First-principles data

1. single Cr atom on freestanding 1T-SnS2 monolayer with two S vacancies at nearest sites on opposite faces: RPBE on r2SCAN+rVV10 geometries (remark: not checked against measurements) through-sheet diffusion barrier from where the atom lands 1.55 eV, energy barrier for passing through the monolayer from its lowest-energy site 2.90 eV
2. one Al atom on free-standing monolayer 1T-HfSe2 with two Se vacancies, one in each face and as close as they can be: RPBE on r2SCAN+rVV10 geometries (remark: not checked against measurements; the empty opening is metastable) through-sheet diffusion barrier from where the atom lands 0.75 eV
3. one Co adatom on unsupported graphene with a tri-vacancy: RPBE on r2SCAN+rVV10 geometries (remark: not checked against measurements; leaving the opening costs more; this method shows no barrier at that structure) through-sheet diffusion barrier from where the atom lands -0.01 eV
4. isolated Ir atom on defective free-standing ML 1T-TiS2 (one V_S, upper S sublayer): HSE06+rVV10 on r2SCAN+rVV10 geometries (remark: not checked against measurements; assumes that the spin changes freely) ΔE‡ for downward passage through the sheet, relative to the landing site on the upper face 1.03 eV, Ea for penetration of the sheet from below, from the landing site 1.55 eV